Simulation summary

Ba2AgGa2O6 (C2/m, monoclinic) / PBEsol / formation energy -1.95 eV per atom
9R perovskite barium metasilicate / BLYP / bulk modulus 124 GPa
CuGa2SbS2 (I-4m2, tetragonal) / MVS (remark: doubtful: the gap is so narrow that the bands may be inverted) / electron effective mass 0.11 electron masses
Mn4C2PSe (P-6m2, hexagonal) / BEEF-vdW / magnetic moment 1.02 μB per atom